Calculations on Sc6YGaN8 (P-1) with PBEsol (remark: doubtful: it relaxed to a cell whose proportions differ from the given one's by over 8%) yield a hole effective mass (harmonic mean over directions) of 0.358 m₀ and an alloy formation enthalpy from the C2/m parent compounds Sc3YN4 and Sc3GaN4 of 19.52 meV/atom.
With revPBE, we obtain for a (0 0 1)-oriented surface of K2PdF4 (potassium tetrafluoropalladate(II)) (I4/mmm) (6.4 Å thin film) (remark: doubtful) a D(E) averaged from about 0.2 eV below to about 0.2 eV above E_F of 0.255 states/eV per atom.
With PBE, we obtain for a (11-20)-oriented surface of AgCrTe2 (R3m) (4.1 Å thin film) a work function Φ of 4.8 eV.
Calculations on a (1 0 1)-oriented surface of SrCo2P2 (I4/mmm) (3.5 Å thin film) with PBEsol yield a net spin moment of 0.3 μB per atom.
With HSE06@PBE, we obtain for a (1 0 0)-oriented surface of CdZn2S2Se (Imm2) (7.9 Å thin film) a computed min. direct gap of 2.904 eV.
Calculations on a neutral indium monovacancy (site 1 of 2) in YIn2GaO6 (R3) (vs. pure elements, 40 atoms/cell) with PET-OMat-S (machine-learned potential) yield a defect formation enthalpy ΔH_f of 8.1 eV.
With PBE, we obtain for epsilon-tantalum nitride (P-62m) a D(E) averaged from about 0.2 eV below to about 0.2 eV above E_F of 0.098 states/eV per atom.
With WC, we obtain for a (11-20)-oriented surface of GaAl3O6 (R-3) (9.8 Å thin film) (remark: doubtful: it includes the strain energy of another functional's geometry) a surface energy σ of 1.8 J/m2.